Calculated properties

## PbSnBaO3 in No. 9
BEEF-vdW results
ΔHf: -1.84 eV atom⁻¹

## CuPt2Mo in No. 47
LDA results
remark: doubtful: it includes the strain energy of another functional's geometry
ΔHf: -0.23 eV atom⁻¹